Computed values

LaMo6S8 (R-3) / r²SCAN (remark: metallic, and in good metals electrons carry most of the heat) / bulk/shear modulus ratio: 1.94 / longitudinal wave speed c_L: 5.12 km/s / S-wave velocity V_S: 2.83 km/s / average sound speed v_avg: 3.15 km/s / θ_Debye: 353 K / amorphous limit of the lattice thermal conductivity: 0.85 W/m-K
marcasite FeS2 (Pnnm) / r²SCAN / bulk/shear modulus ratio: 1.14 / longitudinal wave speed c_L: 8.27 km/s / S-wave velocity V_S: 5.26 km/s / average sound speed v_avg: 5.78 km/s / θ_Debye: 723 K / amorphous limit of the lattice thermal conductivity: 1.8 W/m-K [experiment: FeS2 (phase not stated): Debye temperature = 645 K (calorimetric, low-temperature limit); FeS2 (pyrite, Pa-3): longitudinal speed of sound = 8.021 km/s, transverse speed of sound = 5.05 km/s]